Computed values

MgAl2TiO6 in P4/mmm, tetragonal by SCAN -> volume per atom 9.2 Å³/atom
Ca2PbHfO6 in I4/m, tetragonal by DFT-PBEsol -> ΔHf -2.59 eV/atom
rock-salt ZnO in Fm-3m by BLYP -> ΔHf -1.27 eV/atom; vs measured: ZnO (wurtzite, P63mc): formation enthalpy -83.2 kcal/mol
Sr2FeCoO6 in P4/mmm by PBE+U -> density of electronic states g(E) within roughly 0.2 eV on either side of the Fermi level 0.413 states/eV per atom, spin polarisation of the electronic states near the Fermi level -46.19 %, largest local magnetic moment (spin contribution) 3.584 μB
Fe2CoMn in P2/m, monoclinic by DFT-PBEsol -> density of electronic states g(E) within roughly 0.2 eV on either side of the Fermi level 1.367 states/eV per atom, average band velocity magnitude at EF 2.225 10⁵ m/s, spin polarisation of the electronic states near the Fermi level 20.90 %, largest local magnetic moment (spin contribution) 2.156 μB
CsCl-type LaMg by DFT (r2SCAN) (remark: without LO-TO splitting) -> highest optical phonon frequency at Γ 201 1/cm
rhombohedral Sb2Se3 by PBE+D3(BJ) -> C44 30.38 GPa, ν (Hill average) 0.233
PbSn in F222, orthorhombic, +1% (100) biaxial strain, out-of-plane dimension fixed by DFT-PBEsol -> avg. NN distance rNN 3.118 Å, min. Pb–1NN distance 3.128 Å, maximum first-shell bond length around lead 3.248 Å
ordered Hf0.5Zr0.5SiO4 in I-4m2, tetragonal by WC -> volume per atom 10.8 Å³/atom
β-quartz SiO2 by DFT-PBEsol -> calculated energy band gap 6.03 eV; vs measured: SiO2 (hexagonal, P3121): band gap 8.9 eV (direct)
Ca3CdO4 in Cmmm, -1.5% uniaxial strain along [100], other dimensions held by GW (G₀W₀@PBEsol) -> calculated energy band gap 4.28 eV
Mo2S3Se, sheet, +1% biaxial strain in its plane by GFN1-xTB (tight binding) -> electron band mass 0.54 mₑ